Simulation summary

Compound; Symmetry; Functional; Surface energy [J/m²]
tetragonal GeTi2Zr(001) surface; P42/n, No. 86; r2SCAN+rVV10; 2.12